{"formula": "C₂KO₂", "sg": "C2/m", "xc": "DFT-PBEsol", "mean K-site bond distance (CN = 6) [angstrom]": 2.748}